First-principles data

| Compound | Space group | Theory | Remark | Maximum zone-center phonon frequency (no LO-TO splitting) [1/cm] |
|---|---|---|---|---|
| Pb6Sn2Se3Te5 | Amm2 | GFN1-xTB (tight binding) | without LO-TO splitting | 184 |